Calculated properties

## Al3Ni (Pnma), Ni on Al's site, site of multiplicity 4 and symmetry .m.
RPBE + dilute-defect thermodynamics results
remark: not checked against measurements
E_f^eff (300 °C, stoichiometric): 1.29 eV
effective formation energy at 300 °C with 0.2 at.% excess Al: 2.59 eV
effective formation energy at 300 °C with 0.2 at.% excess Ni: 0.32 eV

## intermetallic Al3Lu (Pm-3m), Lu_Al–Al_i defect pair, lowest such form found
r2SCAN + dilute-defect thermodynamics results
remark: not checked against measurements
E_f^eff (300 °C, stoichiometric): 3.69 eV
effective formation energy at 300 °C with 0.2 at.% excess Al: 4.99 eV
effective formation energy at 300 °C with 0.2 at.% excess Lu: 2.00 eV

## TiSi2 (Cmcm), Ti on Si's site paired with interstitial Si, lowest such form found
RPBE + dilute-defect thermodynamics results
remark: not checked against measurements
E_f^eff (300 °C, stoichiometric): 5.44 eV
effective formation energy at 300 °C with 0.2 at.% excess Si: 6.25 eV
effective formation energy at 300 °C with 0.2 at.% excess Ti: 3.92 eV

## Mo3Al (Pm-3n), interstitial Mo, in an open site, not as a dumbbell, lowest such form found
RPBE + dilute-defect thermodynamics results
remark: not checked against measurements
E_f^eff (300 °C, stoichiometric): 7.11 eV
effective formation energy at 300 °C with 0.2 at.% excess Al: 7.42 eV
effective formation energy at 300 °C with 0.2 at.% excess Mo: 6.80 eV

## Ni2Al3 (P-3m1), Ni on Al's site, site of multiplicity 1 and symmetry -3m.
RPBE + dilute-defect thermodynamics results
remark: not checked against measurements
E_f^eff (300 °C, stoichiometric): 2.59 eV
effective formation energy at 300 °C with 0.2 at.% excess Al: 3.10 eV
effective formation energy at 300 °C with 0.2 at.% excess Ni: 1.72 eV

## rhodium aluminide (RhAl) (Pm-3m), Al_i, Al-Al dumbbell on Al's site, oriented about ⟨01-1⟩
r2SCAN + dilute-defect thermodynamics results
remark: not checked against measurements
E_f^eff (300 °C, stoichiometric): 7.95 eV
effective formation energy at 300 °C with 0.2 at.% excess Al: 7.10 eV
effective formation energy at 300 °C with 0.2 at.% excess Rh: 8.79 eV

## niobium trialuminide (Al3Nb) (I4/mmm), V_Al, site of multiplicity 4 and symmetry -4m2, D022 structure
PBEsol + dilute-defect thermodynamics results
remark: the same calculation in r2SCAN missed its lab check on diffusion in compounds
E_f^eff (300 °C, stoichiometric): 2.37 eV
effective formation energy at 300 °C with 0.2 at.% excess Al: 2.95 eV
effective formation energy at 300 °C with 0.2 at.% excess Nb: 1.93 eV

## intermetallic Zr4Al3 (P6/mmm), Al_Zr, site of multiplicity 2 and symmetry -6m2
r2SCAN + dilute-defect thermodynamics results
remark: not checked against measurements; uses lower magnetic states in which it wasn't relaxed
E_f^eff (300 °C, stoichiometric): 1.58 eV
effective formation energy at 300 °C with 0.2 at.% excess Al: -0.01 eV
effective formation energy at 300 °C with 0.2 at.% excess Zr: 3.17 eV